First-principles data

## monoclinic silicon monoarsenide
r2SCAN+rVV10 results
magnetic moment: 0.00 μB/atom

## LiBaPO4 (lithium barium orthophosphate) in P31c
r2SCAN meta-GGA results
density: 4.03 g/cm³
energy above competing phases: 7 meV/atom
cohesive energy: 5.55 eV/atom